At the r2SCAN+rVV10 level, one Xe atom in densified SiO2 glass (at one cell's bottleneck, in a ring of 7 Si and 7 O atoms, centred 1.89 Å from the nearest atom of the undisturbed glass, closest contact Xe to O 2.73 Å) (remark: the glass is a bond-switching model) shows a length of the jump through the saddle point of 4.4 Å, a maximum net displacement of a glass atom in the jump over the barrier of 0.9 Å, an activation energy for that single hop out of the shallower well (coarser computational settings) of 1.97 eV and a saddle-point energy of that single hop relative to its lower-energy endpoint (lower-precision settings) of 2.24 eV.
At the r2SCAN+rVV10 level, ZrO2:Ca (Pca2₁, 3.12% cation-site substitution, 1.56% of O sites vacant for charge balance) ((001) film at -2% biaxial strain, one quasi-random Zr31CaO63 cell) shows a ⟨Z*⟩ of Ca of 2.57 e, a ⟨Z*⟩ of Zr of 5.35 e and a ⟨Z*⟩ of O of -2.67 e.
At the transition-state theory on HSE06-D3(BJ)//r2SCAN+rVV10 level, the reaction HfCl4 → HfCl3* + Cl* at a full inhibitor layer of ethanethiol (bound by EtSH + OH* → C2H5S* + H2O; 3.3 per nm²) on a-HfO2 (6.7 OH/nm²) (1.19 nm² cell, gas at 10 Pa) (remark: not checked against measurements; from a constrained structure, not a true saddle; one patch of a glass that a learned potential made; the top may be a constrained point on the way into the layer; with estimated vibrations) shows a log k (base 10, k in s⁻¹) for the surface reaction from the adsorbed state at 250 °C of 1.9.
At the r²SCAN level, scandium incorporated on the hafnium sublattice adjacent to the hydrogen interstitial in ordered Hf0.5Zr0.5O2 (Pc, monoclinic) (polar orthorhombic phase, Hf and Zr in alternate (001) planes, charge -2, C1 symmetry, local vibrational mode: the 2nd highest of 3) shows a mode frequency (harmonic) of 1329 cm-1 and a harmonic frequency with the defect's H replaced by D of 958 cm-1.
According to HSE06 (relaxed in HSE06), interstitial O in amorphous In-Zn oxide (In:Zn = 2:1) (at a site where it rests at charge 0 as a peroxide ion, with O bonded to In at 2.26 Å, In at 2.31 Å, In at 2.34 Å, and O bonded to In at 2.22 Å, In at 2.33 Å, Zn at 2.47 Å, Fermi level at the conduction band minimum, against ½O2) (remark: a learned potential made the glass; not checked against measurements, and a related check on crystals missed; one site in one model) has an E_f (q = 0) of 0.55 eV, an E_f (q = -1) of 0.27 eV and an E_f (q = -2) of -0.78 eV.
At the rev-vdW-DF2 level, CHCHC adsorbed on Ni/Si-terminated NiSi(010) (axes b < a < c) shows a shortest C–Si bond length between adsorbate and surface of 1.87 Å, a shortest C–Ni bond length between adsorbate and surface of 2.11 Å, a longest carbon-carbon bond length in the adsorbate of 1.45 Å and a C–H bond length in the adsorbate of 1.10 Å.
At the r2SCAN+rVV10 level, initially clean amorphous InGaZnO4 with 6.0 O atoms per nm² each replaced by 2 Br (1.16 nm² cell) (remark: a rebuilt layer, which a real surface needn't reach; one patch of a glass that a learned potential made) shows a ⟨q_Bader⟩ before modification, lifted surface Ga bonded to 2 added Br of 1.89 e, an average Bader charge after modification on lifted surface Ga bonded to 2 added Br of 1.71 e, a Ga–O bond length before modification, averaged over the intact back bonds of raised surface Ga bonded to 2 added Br of 1.775 Å and an average length of the intact Ga–O back bonds after surface modification (lifted surface Ga bonded to 2 added Br) of 1.827 Å.
According to r2SCAN+rVV10//rev-vdW-DF2, the breakup of surface-bound CCHCH2CCCHCHC into adsorbed CCH2CHC and CCHCHC fragments on the (0001) face of ruthenium already carrying 2.0 CN per square nanometer (1.02 nm² cell) (remark: not checked against measurements; close to its periodic image, so may depend on the cell's size) has a reaction energy at infinite separation of the adsorbed species of -0.54 eV.